Calculated properties

An O atom (bonded to 2 Ga and 1 Zn; 1.63 Å from the defect) at an O vacancy with one H 3.4 Å away (charge +1; as H on metal; the missing O was bonded to 2 Ga and 1 Zn; the metals nearest to the vacant site are Ga at 1.7 Å, Ga at 2.0 Å, Zn at 2.1 Å, Ga at 3.3 Å and Zn at 3.4 Å) in amorphous GaZnO_x (Ga/Zn = 2/1) was studied in r²SCAN (remark: not checked against measurements; a learned potential made the glass; without the cell's charged background, about 0.2 eV higher per unit of positive charge; with the core hole its sign may differ), where its ΔEB(O 1s, initial state) with respect to the pristine-film O average equals 0.37 eV and its O 1s binding energy shift in the initial-state approximation, relative to the same atom without the defect equals 0.85 eV.